Calculated properties

monoclinic HfO2 (space group P21/c), Ti on Hf's site next to interstitial O, charge +1, C1 symmetry, local vibrational mode: the only one, mainly a stretch of O-O; r2SCAN meta-GGA; modal KE fraction (O neighbor, 1.39 Å from defect O): 0.52; proportion of the vibrational mode's kinetic energy localised on the oxygen of the defect: 0.46
zircon-type hafnium orthosilicate, B–N complex (B_Si–N_O), charge +3, spin 1/2, about C1 symmetry, nucleus: O with 1 Si at 1.63 Å and 2 Hf at 2.10 to 2.39 Å, 2.81 Å from the atom with the most spin; HSE06 hybrid DFT; isotropic ¹⁷O hyperfine constant A_iso: -5.64 MHz; anisotropic part b of the ¹⁷O hyperfine interaction (A∥ = a_iso + 2b): -2.40 MHz; ¹⁷O quadrupolar coupling constant C_Q: -3.02 MHz; quadrupolar asymmetry parameter η_Q: 0.86; local spin population from Voronoi analysis: 0.014 electrons; PAW-sphere s spin population of the atom: 0.001 electrons
F–H bond scission in adsorbed HF on Rh(111) with a F precoverage of 11.9 × 10^14 cm⁻², 1.01 nm² cell; r2SCAN+rVV10//rev-vdW-DF2 (remark: the same calculation in rev-vdW-DF2 missed its lab check on clean surfaces' barriers; an adsorbed state may be short-lived; the barrier may be too high, as the path starts above the reactants' lowest state; a lower path, on which other bonds change too, may exist; only an estimate, as no saddle converged; the slab's lower magnetic state isn't used); activation energy from the adsorbed reactant: 2.46 eV
hydroxylated hexagonal La₂O₃(0001) (10.0 OH/nm²), surface O atom (bonded to H and 2 La, and to Ti of the adsorbate; 0.1 Å above the adsorbate-free surface's top heavy atom) beside the adsorbed product of the step O-H* + Ti(NMe2)4 → O-Ti(NMe2)3* + HNMe2, coverage 0.83 per nm²; r2SCAN ΔSCF on r2SCAN+rVV10 geometries (remark: its lab check passed, but had no case like this; one of several forms of this termination; the surface is metastable, as it has a lower form; the product may have lower forms; a little less sure, as it converged slowly); O 1s core ionization energy (relative to the vacuum level of the surface with no adsorbate, calibrated using one experimental peak): 534.56 eV
cobalt (Co) (space group P6₃/mmc, no. 194), self-supporting film (orientation (101̄0), thickness 1.7 nm), 16 atomic layers, both faces Co-terminated and cut 0.71 Å above the next layer; RPBE on rescaled PBEsol geometries (remark: this method missed its lab check on elements' work functions); work function Φ: 4.50 eV
Bi substituting for Al at the Σ9 (221)[1-10] symmetric tilt grain boundary in fcc Al, one Bi atom per 0.48 nm² of boundary, pulled along its normal at 0 K with the lateral lattice held, 80-site bicrystal 5.6 Å across at its narrowest with boundaries 14 Å apart; r2SCAN meta-GGA (remark: not checked against measurements; the boundary with Bi gave way in part first, so it may depend much on the loading steps); change in ideal tensile strength relative to the clean grain boundary: -30.5 %
HfZrO4 (space group Pc), Ti on Hf's site, net spin 0 μB at charge 0 and 1 μB at charge -1; r2SCAN meta-GGA (remark: such energies were too low in their lab check); E_em^vert (e⁻ capture, initial q = 0): 0.29 eV; vertical optical transition energy for electron ionization at q = -1: 2.12 eV
Q³ α-cristobalite SiO₂(101) surface (4.9 SiOH nm⁻²), band of the C-H stretch of CH3 bonded to N (one mode per cell) at the reacting site after the step B-O-H* + Hf(NMe2)4 → B-O-Hf(NMe2)3* + HNMe2 (earlier: BCl3 binds at O-H and loses Cl as HCl, then H2O replaces the grafted group's Cl with OH, releasing HCl (twice)), 1.6 nm² cell; r2SCAN+rVV10 (remark: not checked against measurements; the product may have lower forms); absolute IR intensity A per cell (E-field perpendicular to the surface): 3.5 km/mol
O vacancy with 2 added H atoms near the amorphous HfO₂/amorphous Al₂O₃ interface, 0.1 Å into the amorphous Al2O3 from interface 1; r2SCAN meta-GGA (remark: one site in one model; a lower structure may be missing; the passivant doesn't stay bonded at the defect; includes a wider rearrangement of the stack; not checked against measurements); binding energy relative to 2 separated H interstitials 4.6 Å deep in amorphous Al₂O₃ (positive for binding), with the Fermi level at the a-HfO₂ VBM: 0.51 eV
Si(111), with one H on each top Si atom, then modified (H replaced by I: 2.6 per nm²), recoil ejection of SiI from the surface, kick along the outward normal to the group SiI as a whole, which has 3 Si-Si bonds to the surface and whose Si lies 2.48 Å below the highest atom, 1.15 nm² cell at 0 K; PBEsol on r2SCAN geometries (remark: the same calculation in r2SCAN missed its lab check on differences between elements' cohesive energies); unrelaxed binding energy of SiI (cost of removal as a neutral unit, all atoms fixed): 6.17 eV
diamond (Fd-3m) with As on 1.56% of the C sites (2.8×10²¹ cm⁻³), periodic array of neutral dopants, at the undoped r2SCAN lattice, no spin-orbit coupling; LAK on r2SCAN geometries (remark: the same calculation in HSE06 missed its lab check); electron Drude effective mass: 0.452 m₀; ω_p (unscreened): 2.91 eV
amorphous mixed oxide of indium, gallium and zinc in the atomic proportions 2:3:1, O atom (bonded to 4 In; 2.96 Å from the defect) at an O vacancy holding one H (charge +1; as H on metal; the missing O was bonded to 1 In and 2 Ga; nearest metals Ga at 1.8 Å, In at 1.9 Å, Ga at 2.8 Å, Ga at 3.3 Å and Ga at 3.4 Å); r2SCAN meta-GGA (remark: not checked against measurements; a learned potential made the glass; without the cell's charged background, about 0.2 eV higher per unit of positive charge; with the core hole its sign may differ); initial-state O 1s core-level binding energy shift relative to the O average in the defect-free film: 0.14 eV; O 1s BE shift (initial state only, same atom, defective minus pristine): 0.08 eV
substitutional Bi on the Ru site in amorphous Ru₅₀Ta₅₀, mean over sites; r2SCAN meta-GGA (remark: not checked against measurements; a learned potential made the glass; only 2 sites gave a value); E_sub with μ_Bi and μ_Ru set to the bulk elements: 2.10 eV
oxygen interstitial (O_i) in a-In-Ga-Zn-O with In:Ga:Zn = 3:1:2, at a site where it rests at charge 0 as a peroxide ion, with O bonded to Ga at 1.86 Å, In at 2.27 Å, and O bonded to Zn at 2.02 Å, In at 2.32 Å, Fermi level at the conduction band minimum, against ½O2; HISS (remark: a learned potential made the glass; not checked against measurements, and a related check on crystals missed; one site in one model); defect formation energy E^f[X^q] for q = -2: -1.36 eV
C_O-H complex near the a-Al₂O₃/a-InGaZnO₄ interface, 0.1 Å into the amorphous InGaZnO4 from interface 2; HSE06 hybrid DFT (remark: one site in one model; its depth differs with its charge); M_tot (spin) for charge state -1: 0.00 Bohr magnetons
SiCl₄* → SiCl₃* + Cl* on Ru/Si-terminated RuSi(110) (CsCl-type) with 12.3 F per nm² already adsorbed, 0.97 nm² cell; optB88-vdW//rev-vdW-DF2 (remark: the same calculation in rev-vdW-DF2 missed its lab check on clean surfaces' barriers; the layer has a lower arrangement that the search missed; the surface itself rearranges; counts from the reactant's rearranged layer; the top may be too high, as its layer is in a higher form than the reactant's; may include a further rebuilding of the surface; only an estimate, as no saddle converged; DFT didn't follow the whole path); E_TS − E(gas-phase reactant): 3.11 eV
monoclinic zirconium oxide (space group P2₁/c, no. 14), C–Ga complex (C_O–Ga_Zr), charge -3, on the O site with 4 Zr at 2.15 to 2.27 Å, atom: C with 1 Ga at 1.95 Å and 3 Zr at 2.18 to 2.21 Å, part of the defect; HSE06 ΔSCF on r2SCAN geometries (remark: such values missed their lab check); C 1s core-level binding energy shift relative to interstitial C in charge state +4: -12.27 eV
YAl (space group Cmcm, no. 63), Al lattice sites left vacant at random, 6.2 per 100 lattice sites, or 12% of the Al sites; r2SCAN on PBEsol geometries (remark: even the perfect host changes shape in PBEsol, so it may not keep this structure; many defects may have changed form on relaxing; a cell changed shape, which a film might not allow; not fully relaxed); rough proportion of the projected density of states (PDOS) at the Fermi energy due to yttrium: 91 %; rough proportion of the projected density of states (PDOS) at the Fermi energy due to aluminum: 9 %
amorphous InZnO_x (In/Zn = 5/1), O atom (bonded to 4 In; 3.35 Å from the defect) (the lower in coupling of 2 such) at an O vacancy with one H 3.7 Å away (charge -1; as H on metal; the missing O was bonded to 3 In; the metals nearest to the vacant site are In at 1.9 Å, In at 2.0 Å, In at 2.4 Å, In at 2.7 Å and Zn at 4.0 Å); r2SCAN meta-GGA (remark: such values missed their lab check; a learned potential made the glass; the structure isn't a minimum in HSE06; it may ionize in a larger cell; metals trap two of the electrons, and in HSE06 such forms are almost never as stable as charge +1); C_Q(¹⁷O): 1.31 MHz; η_Q: 0.45
the aqueous reaction H2O2 + Ti(NH2)3(NHTi(NH2)3) → Ti(NH2)4 + Ti(NH2)3(OOH), undissociated molecules at 1 mol/L in pure water, no explicit solvent; r2SCAN-D4/SMD//B3LYP-D4 (remark: checked against only a few measurements); free energy of reaction ΔG_r (T = 25 °C): -53.4 kJ/mol
amorphous GaZnO_x (Ga/Zn = 2/1), Zn atom (bonded to 4 O; 3.98 Å from the defect) at an O vacancy holding one H (charge +1; as H on metal; the missing O was bonded to 2 Ga and 1 Zn; nearest metals Ga at 1.7 Å, Zn at 1.8 Å, Ga at 3.0 Å, Zn at 3.3 Å and Ga at 3.5 Å); HSE06 on r2SCAN geometries (remark: such values missed their lab check; a learned potential made the glass); zinc-67 quadrupolar coupling C_Q: 15.8 MHz
a single Ag adatom on Cu(111) under 3% of biaxial tension; transition-state theory on r2SCAN+rVV10 (remark: not checked against measurements; only a scale, as the barrier is under 3 kT); single-path hopping rate in the most favourable direction at 25 °C: 1.8e+11 s⁻¹; single-path hopping rate in the most favourable direction at 100 °C: 2.7e+11 s⁻¹; single-path hopping rate in the most favourable direction at 250 °C: 4.2e+11 s⁻¹; single-path hopping rate in the most favourable direction at 400 °C: 5.5e+11 s⁻¹
ditantalum nitride (Ta₂N) (space group P3̄1m, no. 162), Ir diffusing by the vacancy mechanism, on Ta's site, paired with a vacancy of Ta; PBEsol on r2SCAN geometries (remark: not checked against measurements; activation energies built on it missed their lab check); migration barrier within the (001) plane: 3.20 eV; E_m (3D), upper bound: 3.23 eV; E_saddle,max (solute hops) − E_min (solute–vacancy pair): 2.02 eV
Ta(CH₃O)₅ on N-terminated ε-TaN(101̄1); detailed balance with unit sticking on optB88-vdW//rev-vdW-DF2 (remark: the same calculation in rev-vdW-DF2 missed its lab check on binding energies; some starts fell apart, so it may be short-lived); log10 of the desorption rate constant in s⁻¹ at 200 °C: -28.1; log10 of the desorption rate constant in s⁻¹ at 300 °C: -19.3; log10 of the desorption rate constant in s⁻¹ at 400 °C: -13.2
H interstitial in amorphous In-Ti-O (In:Ti = 5:1); r2SCAN meta-GGA (remark: a learned potential made the glass; not checked against measurements; some of its traps are shallow in r2SCAN, and may ionise in a larger cell); standard deviation across sites of the energy of a hydroxyl next to two trapped electrons relative to the hydride in charge state -1: 0.43 eV
a-InGaZnO₄ obtained at a quenching rate of 270 K ps⁻¹, O atom (bonded to 1 In and 2 Ga; 3.73 Å from the defect) at an O vacancy (charge +2; the missing O was bonded to 1 In and 2 Ga; nearest metals Ga at 2.0 Å, In at 2.1 Å, In at 2.8 Å, Ga at 3.0 Å and Ga at 3.1 Å); r2SCAN meta-GGA (remark: not checked against measurements; a learned potential made the glass; without the cell's charged background, about 0.2 eV higher per unit of positive charge; with the core hole its sign may differ); initial-state O 1s core-level binding energy shift relative to the O average in the defect-free film: 0.44 eV; O 1s BE shift (initial state only, same atom, defective minus pristine): 0.02 eV
CdF2(111), reaction CdBr* + F* + HBr(g) → CdBr2* + HF(g) at a top Cd atom (originally bonded to 7 F), 1.50 nm² cell; HSE06-D3(BJ)//r2SCAN+rVV10 (remark: not checked against measurements); ΔE of ligand uptake: -1.15 eV
wurtzite gallium(III) nitride, B–F complex (B_Ga–F_N), charge +1, spin 1/2, about C1 symmetry, nucleus: Ga with 3 N at 1.95 to 1.96 Å, with the most spin; HSE06 hybrid DFT (remark: this charge is never the stable one); ⁶⁹Ga quadrupole coupling constant: 26.2 MHz; quadrupolar asymmetry parameter η_Q: 0.15; local spin population from Voronoi analysis: 0.378 electrons; PAW-sphere s spin population of the atom: 0.116 electrons; l = 1 component of the spin population in the atom's PAW sphere: 0.136 electrons; d-orbital spin population in the atom's PAW sphere: 0.003 electrons
gallium antimonide-I, H interstitial (Hᵢ), charge +1, no free-carrier scattering; PBEsol (partly with r2SCAN force constants) + T-matrix and Boltzmann transport (remark: the same calculation in r2SCAN missed its lab check on dopants that give free carriers; the defect's scattering is probably a little low; the host's gap nearly or wholly closes in this functional; rough, as an atom is too loosely held to be harmonic); lattice thermal conductivity κ_L (300 K, 1e17 defects/cm³): 29.9 W/(m K); κ_ph (T = 300 K, n_def = 1 × 10¹⁸ cm⁻³): 29.5 W/(m K); lattice thermal conductivity at room temperature for a defect concentration of 1 × 10¹⁹ cm⁻³: 26.4 W/(m K); phonon thermal conductivity at room temperature and a defect density of 1 × 10²⁰ cm⁻³: 17.7 W/(m K); κ_lat(300 K) at a defect concentration of 1×10²¹ cm⁻³: 8.56 W/(m K)
ZnO(0001) (wurtzite, hydroxylated, 5.6 bridging OH/nm²), surface Zn atom (bonded to 3 O, and to N of the adsorbate; 1.3 Å below the adsorbate-free surface's top heavy atom) beside intact adsorbed trisilylamine, coverage 0.92 per nm²; PBEsol ΔSCF on r2SCAN+rVV10 geometries (remark: its lab check passed, but had no case like this; the slab has an unscreened polarization field; the slab's own field lowers the top's lines by roughly 0.2 eV against the substrate's; at best metastable, as a reacted form is lower; a bond of the surface opens); XPS chemical shift of Zn 2p3/2 from the substrate component: 0.39 eV
wurtzite aluminum nitride (space group P6₃mc, no. 186), Zr–vacancy complex (Zr_Al–V_Al), charge -2, atom: N with 2 Al at 1.80 Å and 1 Zr at 1.93 Å, 1.9 Å from the defect; HSE06 ΔSCF on r2SCAN geometries (remark: such values missed their lab check); N 1s XPS chemical shift relative to the defect-free host: -2.08 eV
alpha-aluminium oxide, substitutional Ta on the Al site (Ta_Al), charge +1, spin 1/2, about C1 symmetry, nucleus: Al with 6 O at 1.85 to 1.98 Å, 3.59 Å from the atom with the most spin; DD-PBE0 on HSE06 geometries (remark: the isotropic part lacks core polarization); ²⁷Al Fermi contact coupling A_iso: 14.3 MHz; axial part b of the aluminum-27 hyperfine interaction (A∥ = A_iso + 2b): 1.05 MHz